When Ni4In3Bi3 [Pm] is calculated with DFT (r2SCAN), the density of states within about 0.4 eV of the Fermi level is 0.553 states/eV per atom.
We ran DFT (r2SCAN) on CrIr2Rh [I4/mmm] and found that its density of states within about 0.2 eV of the Fermi level is 0.887 states/eV per atom, its mean Fermi velocity is 4.757 10⁵ m/s, its spin polarisation near the Fermi level is 11.96 % and its largest spin moment on one atom is 2.119 μB.